DFT results

Nd5Bi3 [P63/mcm] by r2SCAN+rVV10 (remark: 4f moments left out) => magnetic moment 0.00 μB/atom
FeIr5 [Cmmm] by r2SCAN => magnetic moment 0.00 μB/atom
trigonal Hf2Se [P-3m1] by rev-vdW-DF2 => magnetic moment 0.00 μB/atom
trigonal LiBaAsSe3 [P-3] by r2SCAN+D3 => magnetic moment 0.00 μB/atom
rhombohedral VFe5AlSi3 [R3m] by r2SCAN => magnetic moment 0.00 μB/atom
orthorhombic NaLiC12 [Pmmm] by r2SCAN => magnetic moment 0.00 μB/atom
triclinic Zr3TiPt4 [P1] by PBEsol => magnetic moment 0.00 μB/atom
9R-Si by r2SCAN => magnetic moment 0.00 μB/atom
orthorhombic YbMgB24C4 [Imm2] by r2SCANh => magnetic moment 0.00 μB/atom
MgRu2Ir3 [Pmn21] by r2SCAN => magnetic moment 0.00 μB/atom
tetragonal SrLaZnTl [P4/nmm] by r2SCAN (remark: the magnetic order is undecided) => magnetic moment 0.05 μB/atom
Li2CuVSe2S2 [Pmn21] by r2SCAN => magnetic moment 0.00 μB/atom
monoclinic PtGe2S [P21/c] by r2SCAN => magnetic moment 0.00 μB/atom
orthorhombic WO3 [Pcc2] by HSEsol => magnetic moment 0.00 μB/atom
Bi4Ti3O12 [R-3] by r2SCAN+U => magnetic moment 0.00 μB/atom
orthorhombic BaAuScTe3 [Cmcm] by r2SCAN => magnetic moment 0.00 μB/atom
cubic Cs2Ge2O3 [I213] by r2SCAN+rVV10 => magnetic moment 0.00 μB/atom
alpha-B [R-3m] by HSE06 => magnetic moment 0.00 μB/atom
monoclinic Hf3Zr2C2 [P21/m] by r2SCAN => magnetic moment 0.00 μB/atom
monoclinic MgSb2 [P21/c] by r2SCAN+rVV10 => magnetic moment 0.00 μB/atom
orthorhombic Cs4NaLu3Ta2O12 [P21212] by r2SCANh => magnetic moment 0.00 μB/atom
IrV2O6 [P21/c] by r2SCAN => magnetic moment 0.11 μB/atom
rhombohedral MgHgS2 [R-3m] by HSE06 => magnetic moment 0.00 μB/atom
triclinic LaTa7O19 [P1] by HSE06 => magnetic moment 0.00 μB/atom